Calculations on GeSe (space group Imm2, No. 44) with r2SCAN+rVV10 shifted to the HSE06 gap yield a calculated energy difference ΔE (absorption onset minus band gap) of 0.55 eV, a threshold energy for direct absorption of 10 per micrometer of 2.20 eV, a direct optical absorption coefficient α at λ = 589 nm of 8.5 per μm and a maximum theoretical PV efficiency for a 0.5-micrometer-thick absorber (direct absorption only) of 17.2 %. With DFT-r2SCAN, we obtain for Sn8Pt2Ni (space group P-1, No. 2) an E_f of -0.17 eV atom⁻¹.